First-principles data

* CuMn2O3 (P-1): r²SCAN+U magnetic moment 0.00 μB/atom
* Be(NO₃)F (#155): r²SCAN+rVV10 magnetic moment 0.00 μB/atom
* Ac₂Mo₂O₇ (#88): r²SCAN+U magnetic moment 0.36 μB/atom
* AlAsO₄ (#190): r²SCAN+rVV10 magnetic moment 0.00 μB/atom
* MoNiP₂ (#164): r²SCAN+rVV10 magnetic moment 0.00 μB/atom
* Pb2TiO5 (Ima2): r2SCAN magnetic moment 0.00 μB/atom
* TbMn2Al2C (P4/mmm): r2SCAN (remark: 4f moments left out) magnetic moment 0.00 μB/atom
* Sr₂Fe₃PoO₆ (#121): r2SCAN magnetic moment 0.00 μB/atom
* CeHSe (I41md): r2SCAN (remark: the magnetic order is undecided) magnetic moment 0.33 μB/atom
* KTaS₄ (#1): HSEsol magnetic moment 0.00 μB/atom
* Hf2Ti5 (R-3m): r2SCAN magnetic moment 0.00 μB/atom
* AlHTe (#156): r²SCAN+rVV10 magnetic moment 0.00 μB/atom
* BaMnCrO₆ (#1): r²SCAN+U (remark: the magnetic order is undecided) magnetic moment 0.17 μB/atom
* BeB₁₂N₂ (#166): r²SCAN+rVV10 magnetic moment 0.00 μB/atom
* NiCoIr₂O₆ (#31): r²SCAN+U magnetic moment 0.03 μB/atom
* CoSnSi2 (Pmmn): r2SCAN magnetic moment 0.00 μB/atom